- *SiN(C(CH3)(NCH3))(CH3) dissociation to *Me-amd + *Si on Ru(0001), Me-amd: N,N'-dimethylacetamidinate: harmonic transition-state theory on r²SCAN+rVV10//rev-vdW-DF2 (remark: the same calculation in rev-vdW-DF2 missed its lab check on barriers) log10 of the forward rate constant in s⁻¹ (200 °C) 9.3, log10 of the forward rate constant in s⁻¹ (300 °C) 10.1, log10 of the forward rate constant in s⁻¹ (400 °C) 10.7, log10 of the backward rate constant in s⁻¹ (300 °C, per site at unit coverages) 6.9
- the reaction CHOH* → CH* + OH* on Mo(111): harmonic transition-state theory on optB88-vdW//rev-vdW-DF2 (remark: the same calculation in rev-vdW-DF2 missed its lab check on barriers) log10 of the forward rate constant in s⁻¹ (200 °C) 11.6, log10 of the forward rate constant in s⁻¹ (300 °C) 11.9, log10 of the forward rate constant in s⁻¹ (400 °C) 12.2, log10 of the backward rate constant in s⁻¹ (300 °C, per site at unit coverages) -4.2